Computed values

## ZrGeO$_4$ (zirconium germanate) (I4$_1$/a), (001) slab
r2SCAN+rVV10 results
specific surface energy: 1.39 J m⁻²

## Mg$_2$HgTe$_3$(130) slab (Imm2)
r2SCAN meta-GGA results
specific surface energy: 0.36 J m⁻²

## BiMg$_2$O$_2$(PO$_4$) (Cmcm), (110) slab
r2SCAN meta-GGA results
specific surface energy: 1.06 J m⁻²

## Ga$_2$GeS(110) slab (I$\bar{4}$2d)
r2SCAN+rVV10 results
specific surface energy: 0.79 J m⁻²

## Bi5S7 (C2/m), (101) surface
r2SCAN+rVV10 results
specific surface energy: 0.40 J m⁻²

## Fe$_2$GeSi(103) slab (P4/mmm), no spin
r2SCAN meta-GGA results
specific surface energy: 1.61 J m⁻²

## monoclinic double perovskite Sr$_2$ScNbO$_6$(100) slab
r2SCAN meta-GGA results
specific surface energy: 1.32 J m⁻²

## Sc$_6$IrO$_{12}$(0001) slab (R$\bar{3}$)
r2SCAN meta-GGA results
specific surface energy: 0.92 J m⁻²

## Zr$_3$SnO$_8$(211) slab (P$\bar{4}$3m)
r2SCAN meta-GGA results
specific surface energy: 1.39 J m⁻²

## In$_3$AlP$_4$(110) slab (P$\bar{4}$3m)
r2SCAN meta-GGA results
specific surface energy: 0.79 J m⁻²

## Ga2SbP (P-4m2), (112) surface
r2SCAN meta-GGA results
specific surface energy: 0.59 J m⁻²

## K$_3$SbS$_3$ (potassium thioantimonite) (P2$_1$3), (100) slab
r2SCAN+rVV10 results
specific surface energy: 0.33 J m⁻²

## Lu$_3$In$_5$O$_{12}$(211) slab (Ia$\bar{3}$d)
r2SCAN meta-GGA results
remark: may be polar
specific surface energy: 1.34 J m⁻²

## lanarkite-type dilead molybdate(001) slab
r2SCAN meta-GGA results
specific surface energy: 0.38 J m⁻²

## Hf$_2$ZrZnN(130) slab (Cmcm)
r2SCAN meta-GGA results
specific surface energy: 1.89 J m⁻²

## ScZr$_2$In(001) slab (I4/mmm)
r2SCAN meta-GGA results
specific surface energy: 1.46 J m⁻²

## As$_4$O$_5$Cl$_2$(100) slab (P2$_1$/c)
r2SCAN+rVV10 results
specific surface energy: 0.10 J m⁻²

## Sc$_3$TaOs$_4$(310) slab (Im$\bar{3}$m)
r2SCAN meta-GGA results
specific surface energy: 2.74 J m⁻²

## LaNiSi$_2$(131) slab (Cmcm), no spin
r2SCAN meta-GGA results
specific surface energy: 1.26 J m⁻²

## Rb$_2$NiO$_2$(211) slab (I4/mmm)
r2SCAN+U results
specific surface energy: 0.28 J m⁻²

## Nb3Au (Pm-3n), (321) surface
r2SCAN meta-GGA results
specific surface energy: 2.34 J m⁻²

## YSb3Te6 (P21/m), (10-2) surface
r2SCAN+rVV10 results
specific surface energy: 0.28 J m⁻²

## Sr$_3$Zn$_2$Bi$_4$(10$\bar{1}$) slab (C2/m)
r2SCAN+rVV10 results
specific surface energy: 0.54 J m⁻²

## CaFeSi2O6 (C2/c), (010) surface
r2SCAN meta-GGA results
specific surface energy: 0.93 J m⁻²

## Zr$_6$N(2$\bar{1}$$\bar{1}$2) slab (P$\bar{3}$1m)
r2SCAN meta-GGA results
specific surface energy: 1.93 J m⁻²

## Hf$_2$CuGe$_2$(310) slab (P4/mbm)
r2SCAN meta-GGA results
specific surface energy: 1.43 J m⁻²

## Zr$_2$CAs(10$\bar{1}$1) slab (P6$_3$/mmc)
r2SCAN meta-GGA results
specific surface energy: 1.73 J m⁻²

## TaV$_3$(331) slab (Fm$\bar{3}$m)
GGA-PBEsol results
specific surface energy: 2.84 J m⁻²

## PbSb2O6-type calcium metaantimonate(2$\bar{1}$$\bar{1}$2) slab (P$\bar{3}$1m)
r2SCAN meta-GGA results
specific surface energy: 1.16 J m⁻²

## Fe$_2$Co$_3$Al(100) slab (Cmmm)
r2SCAN meta-GGA results
specific surface energy: 2.60 J m⁻²

## In$_3$SbTe$_3$(511) slab (Cm)
r2SCAN+rVV10 results
specific surface energy: 0.47 J m⁻²

## Fe$_2$BiO(110) slab (I4$_1$/amd)
r2SCAN meta-GGA results
remark: perhaps lowered by a distortion
specific surface energy: 0.53 J m⁻²